Simulation summary

Formula; System; Method; Remark; Isotropic Ge-73 hyperfine coupling of the atom with the most spin (charge state 0) [MHz]
interstitial H near the interface of pseudomorphic Si0.5Ge0.5 on Si(001); 1.4 Å into the Si0.5Ge0.5 from interface 1, bonded to 1 Ge + 1 Si at charge +1, bonded to 1 Si at charge -1; HSE06; "one site in one model; this method missed its lab check"; -36.6